## the Al-terminated θ-CuAl2(110) / 8.2 N atoms per nm² / Al2-terminated θ-CuAl2(110) junction, listed from the bottom up, close-packed rows parallel
PBEsol results
remark: the same calculation in r2SCAN missed its lab check; an idealized interface; the parted faces rebuild; a lower structure may exist
interface-stack work of separation, weakest plane: 1.87 J/m2

## Os (hcp) bicrystal with a (30-34) symmetric tilt boundary, rotation axis [1-210]
r2SCAN results
remark: not checked against measurements
work of separation: 5.48 J/m2

## [1-10]-axis Σ3 (77-8)/(-1-14) asymmetric tilt CSL boundary in Ta (bcc)
PBEsol results
remark: not checked against measurements; the work of separation may be too high; may not be converged
work of separation: 5.47 J/m2

## Σ9 (111)/(-1-15)[1-10] asymmetric tilt grain boundary in diamond-cubic Si
PBEsol results
remark: not checked against measurements
work of separation: 2.56 J/m2

## the Σ21 (111) twist grain boundary in fluorite NiSi2
RPBE results
remark: not checked against measurements
work of separation: 1.11 J/m2

## Σ53 (6-41)[11-2] symmetric tilt grain boundary in fcc Rh
RPBE results
remark: not checked against measurements
work of separation: 3.16 J/m2

## the Σ3 (44-5)/(-2-27)[1-10] asymmetric tilt grain boundary in fcc Ir
PBEsol results
remark: not checked against measurements
work of separation: 4.87 J/m2

## Σ11 (554)/(-1-18)[1-10] asymmetric tilt grain boundary in bcc W
r2SCAN results
remark: not checked against measurements
work of separation: 5.28 J/m2

## (31-44) twin grain boundary in WC-structure MoP
RPBE results
remark: not checked against measurements
work of separation: 2.20 J/m2

## the Σ41 (540)[001] symmetric tilt grain boundary in CsCl-type RhAl
RPBE results
remark: not checked against measurements; a lower structure may exist
work of separation: 2.36 J/m2

## Σ79 (10 7 3)[-111] symmetric tilt grain boundary in bcc Mo
PBEsol results
remark: not checked against measurements
work of separation: 4.60 J/m2

## Σ31 (7-32)[11-2] symmetric tilt grain boundary in CsCl-type IrAl
RPBE results
remark: not checked against measurements
work of separation: 2.83 J/m2

## Σ5 (110)/(7-10)[001] asymmetric tilt boundary in an fcc Cu bicrystal
PBEsol results
remark: not checked against measurements; the cut leaves faces that lie above the crystal's plain ones
work of separation: 2.98 J/m2

## Ru (hcp) bicrystal with a (1 1 -2 12) symmetric tilt boundary, rotation axis [1-100]
RPBE results
remark: not checked against measurements
work of separation: 3.55 J/m2

## D513 Ni2Al3(11-20) / 7.4 F atoms per nm² / D513 Ni2Al3(11-20) junction, bottom-to-top order, close-packed directions parallel
PBEsol results
remark: the same calculation in r2SCAN missed its lab check; an idealized interface; a lower structure may exist
interface-stack work of separation, weakest plane: 2.04 J/m2

## the Σ3 (22-1)/(001)[1-10] asymmetric tilt grain boundary in CsCl-type RuAl
RPBE results
remark: not checked against measurements
work of separation: 3.08 J/m2

## the Σ7 (321)[-111] symmetric tilt grain boundary in fcc Al
RPBE results
remark: not checked against measurements
work of separation: 1.30 J/m2

## (201) TB in β-Ga₂O₃
HSE06 results
remark: not checked against measurements; may depend on the cell's size
work of separation: 1.79 J/m2

## the (31-43) twin boundary in hcp Re
RPBE results
remark: not checked against measurements
work of separation: 4.92 J/m2

## rock-salt TiN Σ17 (530)[001] symmetric tilt grain boundary
PBEsol results
remark: not checked against measurements
work of separation: 2.34 J/m2

## Σ75 (7-51)[11-2] symmetric tilt grain boundary in diamond-cubic Ge
r2SCAN results
remark: not checked against measurements
work of separation: 2.01 J/m2

## the Σ5 (310)[001] symmetric tilt grain boundary in rock-salt TiC
RPBE results
remark: not checked against measurements
work of separation: 1.84 J/m2

## the Σ11 (332)[1-10] symmetric tilt grain boundary in rock-salt MgO
r2SCAN results
remark: not checked against measurements
work of separation: 3.84 J/m2

## the Σ75 (7-51)[11-2] symmetric tilt grain boundary in diamond-cubic C
HSE06 results
remark: not checked against measurements
work of separation: 9.18 J/m2